crystal  case  method  remark  result
gas-phase conversion of AlH(CH3)2 to AlH(SiH3)(CH3) via silylation by SiH4 with release of CH4  -  PW6B95-D3(BJ)//ωB97X-D3(BJ)  not checked against measurements  reaction enthalpy at 298 K -6.3 kJ/mol
adsorbed atomic H on an unpassivated amorphous HfO2 surface  coverage 0.84 per nm²  ωB97M-V//r2SCAN+rVV10  not checked against measurements; one small patch, and a learned potential made the glass  adsorption energy (negative if bound) -1.87 eV; adsorption energy (against half a free H2 molecule) 0.49 eV